| formula | space group | case | theory | remark | result |
|---|---|---|---|---|---|
| Sb on S's site in free-standing monolayer 2H-MoS2 | - | - | rev-vdW-DF2 | such values missed their lab check | transition level ε(+/0) measured from the VBM -0.18 eV; transition level ε(+/0) measured down from the CBM 1.90 eV; charge-state transition energy E(+1/0) on the absolute vacuum scale -6.34 eV; transition level ε(0/-) measured from the VBM 0.73 eV; transition level ε(0/-) measured down from the CBM 1.00 eV; charge-state transition energy E(0/-1) on the absolute vacuum scale -5.43 eV |
| SiPh(OMe)3 adsorbed on TiN(111), with a full layer of O in the places of the next N, and H on one O in three | - | molecular adsorption, coverage 0.62 nm⁻² | r²SCAN+rVV10 | an idealized termination | shortest O-H···O hydrogen bond length, from surface H to acceptor O 1.76 Å; largest C-O bond length change, adsorbed minus free molecule 0.018 Å; largest Si-O bond length change, adsorbed minus free molecule 0.014 Å |
| Si(nPr)Cl3 adsorbed on 4H-SiC(0001), with one OH on each top Si atom | - | molecular adsorption, coverage 1.02 nm⁻² | rev-vdW-DF2//r²SCAN+rVV10 | not checked against measurements; an idealized termination | adsorption energy E_ads (negative = exothermic) -0.47 eV |
| metathesis reaction TaF₅ + SiH₂Cl₂ → TaClF₄ + SiH₂ClF in the gas phase | - | - | ωB97M-V//ωB97X-D3(BJ) | not checked against measurements | enthalpy of reaction at 298 K -12.3 kJ mol⁻¹; reaction free energy ΔG at 100 °C and 1 bar -16.9 kJ mol⁻¹; reaction free energy ΔG at 200 °C and 1 bar -18.1 kJ mol⁻¹; reaction free energy ΔG at 300 °C and 1 bar -19.2 kJ mol⁻¹; reaction free energy ΔG at 400 °C and 1 bar -20.2 kJ mol⁻¹ |
| Mg-doped, O-deficient tetragonal ZrO₂ (P42/nmc) with Mg on 3.12% of cation sites and compensating vacancies on 1.56% of O sites | - | fully relaxed, single Zr₃₁MgO₆₃ SQS | r²SCAN+rVV10 | this method missed its lab check | total energy relative to the ferroelectric orthorhombic phase (Pca21) 15.5 meV per formula unit |
| wurtzite AlN | - | diffusion of Al-site Sc via Al vacancies, path: the lowest for long-range travel within one plane, charge -3 | HSE | a rival form or path lies close; not checked against measurements | migration volume (positive if pressure raises the barrier) -0.8 Å3; ∂Em/∂ε_biax in the (001) plane, tensile strain positive 184 meV/%; (∂Em/∂ε)_min over orientations, uniaxial stress along [100], tension positive 6 meV/%; largest (most positive) strain coefficient of the migration energy among orientations, under uniaxial tension along [100] 169 meV/% |
| cleavage of NH* to H* + N* on Rh(111) with a preadsorbed C adlayer of areal density 4.0 nm⁻² | - | surface cell area 1.01 nm² | harmonic transition-state theory on optB88-vdW//rev-vdW-DF2 | the same calculation in rev-vdW-DF2 missed its lab check on clean surfaces' barriers; the layer rearranges into a higher form than its reference, and a lower one may exist | log10 of the forward rate constant in s⁻¹ at 200 °C 1.4; log10 of the forward rate constant in s⁻¹ at 300 °C 3.5; log10 of the forward rate constant in s⁻¹ at 400 °C 5.0 |
| diamond cubic Si | - | Te_Si, charge +1, spin 1/2, about Td symmetry, nucleus: Si with 4 Si at 2.36 Å, 4.49 Å from the atom with the most spin, mean of 6 alike | DD-PBE0 on HSE06 geometries | probably depends on the cell's size; sensitive to the k-mesh; the isotropic part lacks core polarization | ²⁹Si Fermi contact term -14.2 MHz; ²⁹Si anisotropic hyperfine parameter b (with A∥ = a + 2b) 0.09 MHz |
| clean monoclinic HfO₂(1̄11) surface | - | F atom (in F5W; bonded to W, and to Hf of the surface; one of 2 alike) of reacted WF6 (split into F5W (on Hf and O) and F (on Hf)), surface coverage 0.76 nm⁻² | HSE06 ΔSCF on r²SCAN+rVV10 geometries | not checked against measurements; other products may be lower | F 1s BE shift (reference: F attached to W in WF₆ vapor) -3.88 eV |
| gaseous ZrHF2⁻ | - | singlet, anion of: difluorohydridozirconium | PBE0-D3(BJ)//ωB97X-D3(BJ) | - | triplet energy relative to the singlet (without ZPE) 0.05 eV |
| Si₂H₆ adsorption complex on clean Mo(110) | - | molecular adsorption, coverage 0.89 nm⁻² | r²SCAN+rVV10 | partly dissociated, with a bond stretched by over 18%; at best metastable, as a reacted form is lower in r2SCAN+rVV10 | shortest adsorbate–surface Si–Mo distance 2.48 Å; shortest adsorbate–surface H–Mo distance 1.83 Å; maximum adsorption-induced Si–Si bond length change 0.549 Å; largest Si-H bond length change, adsorbed minus free molecule 0.260 Å |
| bare Cu(111) | - | reaction HfI4 → HfI4* (between the inhibitors) at a full inhibitor layer of acetylacetone (enol) (bound by Hacac → C5H7O2* + ½ H2; 2.7 per nm²), 1.48 nm² cell | rev-vdW-DF2//r²SCAN+rVV10 | not checked against measurements; the inhibitors move aside, over an unknown barrier; the top may be a constrained point on the way into the layer | apparent barrier (transition state vs. separated reactants) -0.16 eV; activation energy from the adsorbed state 0.28 eV |
| gas-phase oxidative addition of HI to Co(CO)₃ to form CoHI(CO)₃ | - | - | ωB97X-D3(BJ) | the path may end in a higher isomer of the product | ΔS_rxn at 298 K and 1 bar -135.9 J/(mol K); ΔZPE of reaction 9.0 kJ mol⁻¹ |
| amorphous Al2O3 with 7.2 OH per nm² | - | reaction O-[C4H12NSi]* + AlMe3 → O-AlMe2* + [C4H12NSi]Me (AlMe3 = trimethylaluminium) at a full inhibitor layer of bis(dimethylamino)dimethylsilane (bound by SiMe2(NMe2)2 + H* → SiC4H12N* + C2H7N; 1.8 per nm²), less one molecule per cell,, 1.11 nm² cell, gas at 10 Pa | transition-state theory on r²SCAN+rVV10 | not checked against measurements; from a constrained structure, not a true saddle; one patch of a glass that a learned potential made; other bonds change too; the slab has a lower form; with estimated vibrations | log10 of the frequency factor for reaction of the adsorbed molecule in s⁻¹ at 250 °C 13.1; log10 of the rate constant from the adsorbed state in s⁻¹ at 250 °C 0.1 |
| zircon (ZrSiO₄) | - | V_Si, charge -3, spin 1/2, about Cs symmetry, nucleus: Zr with 8 O at 1.91 to 2.37 Å, 4.52 Å from the atom with the most spin | PBEsol on HSE06 geometries | this charge is never the stable one; the isotropic part is numerically unsure by about 3 MHz; the isotropic part lacks core polarization | ⁹¹Zr isotropic hyperfine coupling constant -6.86 MHz |
| P21/c ZrO₂ with 3.12% of the cations replaced by Ca and 6.25% by Nb | - | fully relaxed, single Zr₂₉Nb₂CaO₆₄ SQS | DFT-LDA | - | one third of the trace of the static dielectric tensor at fixed strain 20.3; smallest principal component of the clamped static dielectric tensor 16.3; middle eigenvalue of the static dielectric tensor at fixed strain 21.3; largest principal static dielectric constant at fixed strain 23.3 |
| alpha-Ge | - | N_Ge, q = -1, defect density 1×10²⁰ cm⁻³, without phonon-carrier scattering | HSE06 (partly with r²SCAN force constants) + T-matrix and Boltzmann transport | the same calculation in r2SCAN missed its lab check on dopants that give free carriers; from a small supercell, whose images affect the defect strongly; the force constants are rough | phonon thermal conductivity kph at 300 K for a Casimir length of 20 nm 7.37 W m⁻¹ K⁻¹; phonon thermal conductivity kph at 300 K for a Casimir length of 100 nm 14.8 W m⁻¹ K⁻¹; phonon thermal conductivity kph at 300 K for a Casimir length of 1000 nm 25.5 W m⁻¹ K⁻¹ |
| bare CoSi2(111), ending in a Si-Co-Si trilayer | - | C atom (in CH3; bonded to 3 H, and to Si of the surface) of reacted AlMe2(OiPr) (split into C4H10AlO (on Co and Si) and CH3 (on Si)), coverage 0.91 per nm² | r²SCAN ΔSCF on r²SCAN+rVV10 geometries | its lab check passed, but had no case like this; other products may be lower | binding energy of the C 1s photoemission line (zero at the Fermi level, calibrated using one measured line) 283.40 eV |
| the aqueous cleavage of the Ge-Si bond of GeH2(SiH3)-SiH3 (a cluster model of SiGe) by acid hydrolysis with H3O⁺ | - | 3 further explicit waters, etchant at 1 mol/L, direct path with no adduct | r²SCAN-D4/SMD//B3LYP-D4 | this method missed its lab check | Gibbs free energy of the reactant complex relative to the separated reactants at 25 °C 36.6 kJ mol⁻¹; Gibbs free energy of the transition state (Ge–O formation, Ge–Si cleavage, 2 H transfers) relative to the separated reactants at 25 °C 190.6 kJ mol⁻¹; ΔGPC relative to isolated reactants (T = 25 °C) 43.1 kJ mol⁻¹ |
| bare Ru(0001) versus amorphous HfO2 with 6.7 OH per nm² | - | initial uptake of HfCl4 after the inhibitor pentanenitrile (100 Pa; a full layer wherever it stays), precursor at 10 Pa | transition-state theory on optB88-vdW//r²SCAN+rVV10 (no better than guessing on published processes) | r2SCAN+rVV10 missed its lab check on sticking probabilities; first steps on ideal surfaces, not a film's selectivity; one patch of a glass that a learned potential made; this approach missed its lab check on selectivity; uptake on HfO2 may be too high; uptake on Ru(0001) may be too high | log10 of the uptake selectivity for Ru(0001) over HfO₂ (ratio of rates) at 350 °C 0.0 |
| single Cu adatom on bare bixbyite In2O3(111) | - | no reaction with the surface | r²SCAN+rVV10 | this method missed its lab check | E_bind vs. free atom (> 0 if bound) 2.86 eV |
| rhombohedral Al₅Mo | R3̄c, rhombohedral | V_Al | RPBE + transition-state theory with r²SCAN vibrations | the same calculation in r2SCAN missed its lab check on diffusion in compounds | log10 of the defect diffusivity in the basal plane in cm²/s at 300 °C -6.3 |
| (CH₃)₃CNH₂ on Mo/N-terminated β-Mo₂N(001) | - | - | rev-vdW-DF2 | - | shortest N-Mo distance (adsorbate N, surface Mo) 2.28 Å; r(C–C) within the adsorbate 1.53 Å; length of the C–N bond in the adsorbed state 1.51 Å |
| methylated a-SiO₂ slab modeling SiOCH, bearing 2.8 Si-CH₃ groups and 1.4 OH groups per nm² | - | reaction O-H* + HfCp(NMe2)3 → O-Hf(NMe2)3* + CpH (HfCp(NMe2)3 = (cyclopentadienyl)tris(dimethylamido)hafnium), in-plane cell area 1.45 nm², pressure of the gas 10 Pa | transition-state theory on ωB97M-V//r²SCAN+rVV10 | r2SCAN+rVV10 missed its lab check on sticking probabilities; one patch of a glass that a learned potential made; the slab may have a lower form; with estimated vibrations | log10 of the rate constant from the adsorbed state in s⁻¹ at 250 °C 0.7 |
| single Ru atom on free-standing monolayer 1H-MoSe₂ with a V_MoSe6 vacancy complex (one Mo and its six Se neighbours missing) | - | - | rev-vdW-DF2 on r²SCAN+rVV10 geometries | not checked against measurements; the empty opening is metastable; a trap on the path costs more to leave; leaving the opening costs more | cross-layer diffusion barrier starting at the landing site 0.70 eV |
| polar orthorhombic (Pca21) Hf0.5Zr0.5O2 with Ga on 6.25% of the cation sites and compensating vacancies on 1.56% of the O sites | - | (001) film at -3% biaxial strain, one quasi-random Hf15Zr15Ga2O63 cell | DFT-LDA | not checked against measurements | unit-cell edge length a 5.030 Å; lattice parameter b 4.836 Å; lattice constant c 5.118 Å |
| WN | Pm-3m | H trapped at a vacancy of N, H next to 4 W | r²SCAN | - | nearest H–W separation 2.17 Å; off-center displacement of H from the vacancy at the nearest ideal N site 0.00 Å |
| gas-phase dissociation SbEtCl2 → SbCl2 + C2H5 | - | - | r²SCAN-D4//ωB97X-D3(BJ) | not checked against measurements | bond dissociation energy (BDE) at 0 K 2.16 eV |
| gas-phase reaction Mg(iPr)2 → Mg(iPr) + iPr | - | - | a collision-limit estimate on CCSD(T)//PBE0-D3(BJ) | not checked against measurements | log10 of the upper-bound first-order rate constant (s⁻¹) in the high-pressure limit at 200 °C -4.1; log10 of the upper-bound first-order rate constant (s⁻¹) in the high-pressure limit at 300 °C -0.1; log10 of the upper-bound first-order rate constant (s⁻¹) in the high-pressure limit at 400 °C 2.8 |
| amorphous Si₃N₄ with 4.3 NH₂ and 4.3 NH per 100 Å² of surface | - | reaction [C2H3O2]* + HfI4 → I* + [C2H3O2]HfI3 at a full inhibitor layer of acetic acid (bound by AcOH + NH2* → C2H3O2* + NH3; 4.3 per nm²), 1.16 nm² supercell | rev-vdW-DF2//r²SCAN+rVV10 | not checked against measurements; its edge-sharing tetrahedra may be unusually reactive; one patch of a glass that a learned potential made; the slab has a lower form | apparent barrier (transition state vs. separated reactants) 1.59 eV; activation energy from the adsorbed state 2.63 eV; reaction energy with the products still adsorbed, referenced to the separated reactants 0.36 eV; net reaction energy with reactants and products at infinite separation 0.30 eV |
| amorphous InGaZnO₄ | - | O atom (bonded to 2 In and 2 Zn; 3.92 Å from the defect) at interstitial H (charge -1; as a hydroxyl; nearest metals Zn at 2.4 Å, Ga at 2.5 Å, Ga at 2.5 Å, In at 2.7 Å and Zn at 3.2 Å) | r²SCAN | such values missed their lab check; a learned potential made the glass; metals trap two of the electrons, and in HSE06 such forms are almost never as stable as charge +1; includes a lasting rearrangement of the glass | ¹⁷O quadrupolar coupling constant C_Q 1.56 MHz; quadrupolar asymmetry parameter ηQ 0.83 |
| hexagonal YPdPb | P6̄2m, hexagonal | structure optimized with r2SCAN | HSE06 + Boltzmann transport with a constant relaxation time | the same calculation in r2SCAN missed its lab check on Hall coefficients for a constant mean free path; so anisotropic that a polycrystal's value can lie far from the mean | low-field ordinary Hall constant at 295 K for a field applied along the a direction (positive if hole-like) -0.985 ×10⁻¹⁰ m³/C; ordinary weak-field Hall coefficient at 295 K with the field along the c axis (negative for electron-like carriers) 23.9 ×10⁻¹⁰ m³/C; direction-averaged ordinary low-field Hall coefficient RH at 295 K (negative for electrons) 7.31 ×10⁻¹⁰ m³/C |